Calculated properties

According to r2SCAN+rVV10 with HSE06 band edges, an Au(100) contact on NdOBr(001) (remark: this method failed a lab check: a barrier's change between two metals on one substrate; 4f levels left out) has an electron Schottky barrier of 2.24 eV and a hole Schottky barrier of 3.25 eV. According to r2SCAN+rVV10 with HSE06 band edges, a Ta(110) contact on Se(10$\bar{1}$0) (remark: this method failed a lab check: a barrier's change between two metals on one substrate) has an electron Schottky barrier of 1.12 eV and a hole Schottky barrier of 0.453 eV.